Calculated properties

DFT (r2SCAN) run on Na5UO6 [C2/m] finished: vibrational contribution to the free energy at 50 K = 50 meV per atom, vibrational contribution to the free energy at 100 K = 48 meV per atom, vibrational contribution to the free energy at 200 K = 37 meV per atom, vibrational contribution to the free energy at 298 K = 17 meV per atom, vibrational contribution to the free energy at 600 K = -85 meV per atom, vibrational contribution to the free energy at 1000 K = -277 meV per atom
DFT (r2SCAN) run on Ag₂Ga₂TeS₃ [C2, No. 5], at 300 K finished: grain-interior phonon thermal conductivity parallel to a at 100 nm grain size = 0.57 W m⁻¹ K⁻¹, lattice contribution to the thermal conductivity along b within one grain of size 100 nm = 0.51 W m⁻¹ K⁻¹, c-axis κ_ph within one 100 nm crystallite = 0.57 W m⁻¹ K⁻¹